DFT results

When KHfTe2 (space group R3m) is calculated with r2SCAN meta-GGA, the crystal density is 6.300 g/cm^3, the average nearest-neighbour interatomic distance is 3.055 angstrom, the a is 4.133 angstrom, the unit-cell edge length c is 25.28 angstrom and the average distance from the Hf site to its 6 nearest neighbors is 2.926 angstrom.
We ran MS-B86bl on orthorhombic tridymite (SiO2) (space group C2221) (+2% strain along [100], no Poisson relaxation) and found that its energy relative to the unstrained structure is 1.178 meV per atom and its applied uniaxial stress (σ > 0 for tension) is 1.497 GPa.